| crystal | space group | case | method | electron affinity (EA) [eV] |
|---|---|---|---|---|
| PH4Br | P4/nmm | two-dimensional crystal, 1-layer | r2SCAN+D3(BJ) | 1.75 |